First-principles data

Calculations on InSbS3 (space group C2/m) with HSE06+D3 yield a calculated band gap of 1.76 eV.
Calculations on a (10-10) film of Y4PdZn2Al (about 7 Å thick ({211} on the underlying cubic axes), with Sn for the outermost Al) with PBEsol yield a WF of 3.30 eV.
Calculations on the (010) surface of Bi3TeSe3 (space group P21/m) (6.1 Å film) with r2SCAN yield a specific surface energy of 0.31 J/m².
Calculations on the (100) SrRuGe3 surface (space group I4mm) (6.6 Å thick film) with PBEsol yield a WF of 3.93 eV.
With PBEsol, we obtain for the neutral point defect V_K in KNa2AsI6 (space group R3) (40-atom supercell, referenced to the pure elements) a ΔE_f of 3.75 eV.
With HSE06, we obtain for BaCaO2 (space group Pnma) a calculated lowest direct bandgap of 4.267 eV.
With r2SCAN+SOC, we obtain for Ti4Ta4C7N (space group I-42m) (middle impurity pair) a D(E) averaged from about 0.4 eV below to about 0.4 eV above E_F of 0.294 states/eV per atom.
Calculations on the (10-10) Ca6AuSb2 surface (space group P-62m) (14.2 Å thick film) with HISS (remark: doubtful: the k-mesh, or the interpolation on it, may be too coarse) yield a D(E) averaged from about 0.2 eV below to about 0.2 eV above E_F of 0.196 states/eV per atom.
With PBEsol, we obtain for ZnHfN2 (space group Fdd2) (remark: doubtful: it relaxed to a cell whose proportions differ from the given one's by over 8%) a cell volume per atom of 13.3 Å³/atom.
Calculations on the (010) BaO3 surface (space group Aea2) (7.1 Å thick film) with r2SCAN+D3(BJ) yield a calculated band gap of 3.23 eV.
Calculations on Fe2CoNi4 (space group I4/mmm) with PBEsol yield a θ_D^el of 493.0 K.
With PBEsol, we obtain for BaSrS12 (space group C2) (remark: doubtful) a static ε_r of 16.3.
Calculations on Ba2LiAgHfS5 (space group P-1) with optB88-vdW yield a reciprocal of the direction-averaged inverse hole effective mass of 0.740 m0.
Calculations on the (100) ScPd7Ge2 surface (space group I4/mmm) (8.0 Å thick film) with HSE06 yield a D(E) averaged from about 0.2 eV below to about 0.2 eV above E_F of 0.282 states/eV per atom.
Calculations on CaMg5Y4 (space group P4/mmm) with r2SCAN yield a calculated band gap of 0.00 eV.
Calculations on the neutral point defect V_Ba in Ba2InGa7 (space group P-4m2) (30-atom supercell, referenced to the pure elements) with MACE-MPA-0 (machine-learned potential) yield a ΔE_f of 2.77 eV.